Q: What does PBE give for Ba<sub>2</sub>ZrSnO<sub>6</sub> (P4/mmm) (remark: doubtful)?
A: The hole mass (harmonic mean over directions) is 1.204 m_e.

Task: estimate the PBEsol result for Au<sub>2</sub>O<sub>3</sub>I (R-3m) (pressure: 4 GPa).
Answer: volume 16.1 Å³/atom

Task: estimate the SevenNet-0 (machine-learned potential) result for Sc<sub>2</sub>InGaS<sub>6</sub> (R3).
Answer: volume 21.0 Å³/atom

Q: What does r2SCAN give for MgS (P6<sub>3</sub>mc) (+2.4% biaxial strain in (0001), no Poisson relaxation)?
A: The theoretical band gap is 3.95 eV.

Q: What does SevenNet-l3i5 (machine-learned potential) give for In<sub>4</sub>Ga<sub>4</sub>P<sub>5</sub>As<sub>3</sub> (Cm) (+1.6% [010] uniaxial strain, lateral dimensions fixed)?
A: The energy relative to the unstrained cell is 2.120 meV/atom and the uniaxial stress, positive in tension is 1.710 GPa.

Q: What does PBE give for galena (PbS) (Fm-3m) (pressure: 2 GPa)?
A: The hole mass (harmonic mean over directions) is 0.117 m_e.
In the lab, PbS (Fm-3m) at ambient pressure shows a hole mass of 0.1 m_e (approximate).

Task: estimate the r2SCAN result for ZnPb (Pmma).
Answer: lowest optical phonon at the zone centre (negative if imaginary) 35.92 cm⁻¹

Q: What does PBE give for ScAl3O6 (P-3m1) (-3% biaxial strain in the (0001) plane)?
A: The mean electronic relative permittivity is 3.582, the long-wavelength refractive index (mean over directions) is 1.893 and the birefringence (extraordinary less ordinary index) is -0.071.

Q: What does optB88-vdW give for hcp Ir (P6<sub>3</sub>/mmc) (remark: without LO-TO splitting)?
A: The highest zone-center phonon frequency is 193 cm-1.

Task: estimate the PBE result for ordered Sn<sub>0.5</sub>Si<sub>0.5</sub>O<sub>2</sub> (Cmmm).
Answer: formation energy -1.99 eV/atom

Task: estimate the PBE result for In4SeS3 (Pm) (+3.6% shear strain between [001] and [010]) (remark: doubtful: it relaxed to a cell whose proportions differ from the given one's by over 8%).
Answer: theoretical band gap 1.51 eV

Q: What does PBE+D3(BJ) give for MoVSTe3 (P3m1)?
A: The formation energy is -0.46 eV/atom.

Task: estimate the GW (G0W0 from PBE) result for rutile TiO<sub>2</sub> (P4<sub>2</sub>/mnm).
Answer: theoretical band gap 2.98 eV
Measurements on TiO2 (P42/mnm) find a band gap of 3.02 eV (rutile, direct).

Q: What does PBEsol give for PbZnSSe (R3m)?
A: The density is 7.280 g/cm³, the mean distance to the nearest neighbour is 2.664 Å, the lattice constant a is 3.889 Å, the lattice constant c is 20.04 Å and the mean distance from the Zn site to its 6 nearest neighbours is 2.641 Å.

Task: estimate the SevenNet-0 (machine-learned potential) result for hexagonal InN.
Answer: lowest optical phonon at the zone centre (negative if imaginary) 77.99 cm⁻¹

Q: What does AM05 give for Ti2CN (P4/mmm)?
A: The volume is 9.6 Å³/atom.